DFT results

compound; space group; theory; formation energy [eV/atom]
LiB6 (lithium hexaboride); Pm-3m; DFT (r2SCAN); -0.01
B14 Cl1 Mg6 O29 P1; F23; DFT (r2SCAN); -2.69
In2 Mg13 Se14 Te14 Zn13; R3; HSEsol; -0.91
Ca3 La5 N7; R3m; DFT (r2SCAN); -1.27
Hf1 O4 Sn1; P21212; DFT (r2SCAN); -2.80
Au2 B1 Ga1 Ge30 Ni26 Pt4; Pm; DFT (r2SCAN); -0.25
Th3Si4; Immm; DFT (r2SCAN); -0.68
N4 Sc1 Zr2; I-42d; DFT (r2SCAN); -1.56